DFT results

InGaZnO$_4$ (amorphous, low density, 5.24 g/cm³), O atom (neighbours Ga at 1.89 Å (which has 4 O), In at 2.03 Å (4 O), Zn at 2.09 Å (4 O); 2.01 Å from the defect) at an O vacancy (charge 0; the missing O was bonded to 1 In, 2 Ga and 1 Zn; nearest metals Zn at 1.7 Å, Ga at 1.8 Å, Ga at 1.9 Å, In at 2.5 Å and Zn at 3.7 Å), 1 eV broadening applied, energy calibrant: measured ZnO peak
functional: r2SCAN with half a core hole
remark: such values missed their lab check; a learned potential made the glass
O K-edge absorption onset at a cross section of 0.25 Mb: 530.72 eV
O K-edge XAS centroid (528–548 eV): 538.57 eV
O K-edge XAS peak position (1st of 4 peaks): 532.2 eV
photon energy of O K-edge absorption peak 2 of 4: 536.2 eV
O K-edge absorption peak energy (3rd of 4 peaks): 539.9 eV
photon energy of the 4th of 4 absorption maxima at the oxygen K edge: 546.5 eV